First-principles data

Formula	Space group	Case	Method	Remark	Result
GaN(10-10), with one OH on each top Ga and one H on each top N, after adsorbing 8.1 HCl per nm²	-	removal of one surface atom as GaCl3(g), 0.99 nm² cell	RPBE//r2SCAN+rVV10	not checked against measurements; a rebuilt layer, which a real surface needn't reach; an upper bound	energy of removal at the most favourable site found, using surface ligands where any are needed 0.02 eV
amorphous In-Ga oxide (In:Ga = 3:1)	-	O atom (neighbours Ga at 1.98 Å (which has 4 O), In at 2.15 Å (5 O), In at 2.22 Å (5 O), In at 2.27 Å (5 O); 2.7 Å from the defect) at an O vacancy (charge 0; the missing O was bonded to 4 In; nearest metals In at 1.5 Å, In at 2.2 Å, In at 2.2 Å, In at 2.5 Å and In at 3.7 Å)	r²SCAN	not checked against measurements; a learned potential made the glass; with the core hole its sign may differ	initial-state O 1s core-level shift (CLS) from the mean O binding energy in the defect-free film 0.68 eV; change in the atom's initial-state O 1s binding energy on introducing the defect 0.35 eV
gaseous TiCl3(NHtBu)	-	name: (tert-butylamido)trichlorotitanium	binary-encounter-Bethe (BEB) theory on G0W0 levels//ωB97X-D3(BJ)	not checked against measurements	10 eV total electron ionisation (EI) cross-section 0.00813 Å²; 12 eV total electron ionisation (EI) cross-section 0.365 Å²; 15 eV total electron ionisation (EI) cross-section 3.47 Å²; 20 eV total electron ionisation (EI) cross-section 9.92 Å²; 30 eV total electron ionisation (EI) cross-section 18.8 Å²; 50 eV total electron ionisation (EI) cross-section 25.9 Å²
Al(N(CH3)2)3I adsorbed on Al/Cu-terminated η2-CuAl(001) (axes b < c < a)	-	-	RPBE//rev-vdW-DF2	the same calculation in rev-vdW-DF2 missed its lab check	formation energy w.r.t. Al(s) + CH4(g) + NH3(g) + HI(g) + H2(g) 4.02 eV
clean germanium (111) surface with a 2×2 array of adatoms	-	reaction GeH3C4H9(g) → GeH2C4H9* + H* (dissociative adsorption; GeH2C4H9 goes to the Ge adatom and H to the Ge rest atom) at an adatom and the nearest rest atom (bare Ge and bare Ge), 1.66 nm² slab cell	HSE06-D3(BJ)//r2SCAN+rVV10	r2SCAN+rVV10 missed its lab check on barriers	activation energy from the adsorbed state 1.06 eV; ΔE_TS with reactants at infinite separation as reference 0.39 eV; reverse barrier height E_b,rev 1.89 eV; overall barrier height, largest energy difference between any state and a later, higher one 1.06 eV
Si(111) slab with I surface coverage of 1.3 atoms per square nanometre, built from the bare (2×2) surface with adatoms and rest atoms	-	lateral cell area of 1.53 nm²	r2SCAN+rVV10	a rebuilt layer, which a real surface needn't reach; from a provisional projection	ICOHP_avg,before of retained Si–Si back bonds for surface Si that ends up bonded to 1 added I -5.26 eV; mean ICOHP per intact Si–Si back bond in the modified surface, surface Si carrying 1 added I -5.40 eV
Mo	Im-3m	Si-F pair (Si on Mo's site and F off-centre on a vacant Mo site), 108-site supercell	RPBE on rescaled r2SCAN geometries	not checked against measurements; may include binding to the vacancy beside F; only an order of magnitude, with no vibrational entropy	log₁₀ K_pair at 100 °C (dilute-limit equilibrium ratio of pair concentration to the product of isolated-solute concentrations, all per host atom) 4.8; log₁₀ K_pair at 400 °C (dilute-limit equilibrium ratio of pair concentration to the product of isolated-solute concentrations, all per host atom) 3.0
dangling bond on an O bonded to a single Si, near the interface of SiO2 on Si(110)	-	5.7 Å into the amorphous SiO2 from interface 1, total charge 0, reaction: O-H + H′2 → O-H′ + HH′	r²SCAN	one path at one site in one model; the same calculation in HSE06 missed its lab check	initial-state energy E_IS referenced to the isolated neutral passivated dangling bond and H2(g) 0.03 eV; transition-state energy E_TS referenced to the isolated neutral passivated dangling bond and H2(g) 2.76 eV; final-state energy E_FS measured from the neutral passivated site and gas-phase H2 at infinite separation 0.03 eV
Ru(0001) with one hcp-bound O atom per four top-layer Ru atoms (2×2 periodicity)	-	C atom (in C8H20N2Si; bonded to 3 H and C; C-C 1.52 Å) of reacted SiH2(NHtBu)2 (split into C8H20N2Si (on O and Ru) and 2 × H (on Ru)), adsorbed at a surface density of 0.57 × 10¹⁴ per cm²	RPBE ΔSCF on r2SCAN+rVV10 geometries	its lab check passed, but had no case like this; other products may be lower	C 1s core-level binding energy (CLBE, Fermi-level reference, aligned to one measured peak) 284.32 eV
the reactant complex of the gas-phase abstraction Ru(CH2CHCHCH2)(PhEt) + O → Ru(cyclo[C(CH2CH2)CHCHCHCHCH])(CH2CHCHCH2) + OH	-	triplet; PhEt: ethylbenzene	ωB97M-V//ωB97X-D3(BJ)	not checked against measurements	relative enthalpy ΔH at 298 K (isolated reactants taken as zero) -195.3 kJ mol⁻¹
ScF3(100) at its fivefold site	-	top Sc atom (originally bonded to 5 F) carrying 2 NH2 (the surface has 2 F fewer), lateral cell area of 1.62 nm²	r2SCAN+rVV10	includes a rearrangement of the surface	Sc Bader charge 2.21 e; total Bader charge on the ligands -1.26 e; outward displacement of the Sc atom -0.02 Å; minimum Sc-surface bond length 2.02 Å; remaining surface coordination of the Sc atom, ligands excluded 4
amorphous oxide with a metal composition of In:Ga:Zn = 1:3:6	-	O atom (bonded to 1 In and 3 Zn; 2.94 Å from the defect) at interstitial H (charge -1; as H on metal; nearest metals In at 1.8 Å, Zn at 1.9 Å, Zn at 2.5 Å, Zn at 3.0 Å and Zn at 3.0 Å)	HSE06 on r2SCAN geometries	such values missed their lab check; a learned potential made the glass; usually not the lowest form at this charge	¹⁷O quadrupolar coupling constant C_Q 1.97 MHz
gaseous TiCl4(OH2)	-	name: aquatetrachlorotitanium	CCSD(T)//ωB97X-D3(BJ)	not checked against measurements; a large triples correction	vertical EA 2.17 eV; electron affinity E(optimized neutral) − E(optimized anion) 2.73 eV; vertical detachment energy (VDE) of the anion 3.26 eV
monoclinic ZrO2	P21/c	Ca on Zr's site next to a vacancy of O, charge -1, spin 1/2, on the O site with 3 Zr at a mean 2.09 Å, about C1 symmetry, nucleus: Zr with 6 O at 2.05 to 2.27 Å, 3.48 Å from the atom with the most spin	HSE06	hardly checked against measurements for such a metal; much of the isotropic part may be the PAW potential's error; the isotropic part is numerically unsure by about 3 MHz; the orbital term is left out, and may be large; the isotropic part lacks core polarization	isotropic component of the ⁹¹Zr hyperfine tensor -48.7 MHz
4H-carborundum	-	O_i–Mg_Si, 4H polytype, charge +1, spin 1/2, on the quasi-cubic site of Si, about C1 symmetry, nucleus: Si with 4 C at 1.86 to 1.90 Å, 1.87 Å from the atom with the most spin	r2SCAN on HSE06 geometries	the isotropic part lacks core polarization	Si-29 contact hyperfine constant 26.4 MHz; silicon-29 dipolar hyperfine coupling constant (A∥ − A_iso)/2 0.51 MHz
α-aluminium oxide	R-3c, #167	V_O–Y_Al, overall spin moment 0 μB when the defect charge is 0, 1 μB when it is -1	HSE06	-	(0/-) defect level above the top of the valence band 6.91 eV; (0/-) defect level below the bottom of the conduction band 1.20 eV
intermediate in the aqueous cleavage of the Si-O bond of Si(CH3)2(OH)-OSi(OH)3 (a cluster model of a low-k organosilicate) by OH⁻ with N(CH3)4⁺	-	3 further explicit waters, etchant at 1 mol/L, its parts already together, associative path; at this point: adduct	ωB97M-V/SMD//B3LYP-D4	-	Wiberg bond index (WBI) for the Si-O bond to the departing group 0.66; intrinsic atomic orbital partial charge on the central silicon atom 1.65 e; intrinsic atomic orbital (IAO) charge of the departing oxygen -1.01 e
α-In2Se3-type AlInSSe2 monolayer, atomic planes Se/Al/S/In/Se from bottom to top	-	reversed form, fourfold metal above, in the cell of the polar form with fourfold metal below	PBEsol with spin-orbit coupling	not checked against measurements	E_v(Γ) vs. top-surface vacuum level -5.112 eV; E_CBM(Γ) − E_vac (top side) -3.727 eV
interstitial H near the a-La2O3/a-SiO2 interface	-	interface 1, 5.5 Å into a-La2O3, bonds to 1 La + 1 O (q = +2) and to 4 La (q = -1), Fermi energy at the top of the a-La2O3 valence band, relative to H2 molecules	r²SCAN	one site in one model; not checked against measurements	defect formation energy E_f for q = +2 -2.33 eV
amorphous SiOCN with 11 at.% H (Si40O40N18C10H14 model)	-	reaction Si-C + CH3OH → Si-OCH3 + H-C of one molecule with one Si-C bond, one typical scissile bond of 1.86 Å, first coordination shell of the attacked Si: 2 O, 1 N, 1 C, of the leaving C: 2 H, 2 Si at 109°, 110° and 112° from the bond	transition-state theory on r2SCAN+rVV10	not checked against measurements; the glass is a bond-switching model; no tunnelling or back reaction	decadic logarithm of the kinetic prefactor in s⁻¹ with the zero-point vibrational term at 25 °C 13.8; log10(k/s⁻¹) at 400 °C, with the molecule already next to the bond -10.2; base-10 logarithm of the per-bond reaction rate in s⁻¹ under equilibrium with the gas phase (p = 1 bar, T = 400 °C) -12.2; decadic logarithm of the kinetic prefactor in s⁻¹ with the zero-point vibrational term at 400 °C 12.6; log10(k/s⁻¹) at 900 °C, with the molecule already next to the bond -0.8; base-10 logarithm of the per-bond reaction rate in s⁻¹ under equilibrium with the gas phase (p = 1 bar, T = 900 °C) -4.9
reaction Al(CH3CH(CH2)CH3)3* + Ni(tmeda)Cl2* → Al(CH3CH(CH2)CH3)3Cl* + Ni(tmeda)Cl* on Al-terminated NiAl(100)	-	tmeda: tetramethylethylenediamine	RPBE//rev-vdW-DF2	this method puts whole depositions too far uphill	energy of reaction with all species adsorbed separately -0.34 eV
w-aluminium nitride	-	Ti_Al–Sc_Al, charge 0, spin 1/2, about Cs symmetry, nucleus: Ti with 4 N at 1.96 to 2.04 Å, part of the defect and with the most spin	r2SCAN on HSE06 geometries	not checked against measurements	e²qQ/h of ⁴⁷Ti -29.0 MHz
Hf0.5Zr0.5O2/SiO2 on a (001)-oriented silicon substrate	-	O atom (bonded to 2 Si at 1.63 to 1.65 Å with an angle of 166°; 4.7 Å from the defect's centre; 2.6 Å into the amorphous SiO2 from the Si/SiO2 interface at the channel's lower face) at an O vacancy (charge 0; 0.9 Å into the amorphous Hf0.5Zr0.5O2 from the SiO2/Hf0.5Zr0.5O2 interface nearest the channel's lower face) in a stack	HSE06 ΔSCF	atoms' shifts narrowly missed their lab check; one small model of the interface	O 1s core-electron binding energy (CEBE) minus its mean inside the amorphous SiO2 on the channel's top face without the defect -0.04 eV
amorphous oxide with a metal composition of In:Ga:Zn = 1:2:1	-	In atom (bonded to 6 O; 2.70 Å from the defect) at interstitial H (charge -1; as a hydroxyl; nearest metals Zn at 2.2 Å, Ga at 2.2 Å, In at 2.7 Å, Zn at 2.8 Å and Ga at 3.1 Å)	LAK on r2SCAN geometries	such values missed their lab check, which had only other elements; a learned potential made the glass; metals trap two of the electrons, and in HSE06 such forms are almost never as stable as charge +1	¹¹⁵In C_Q -162 MHz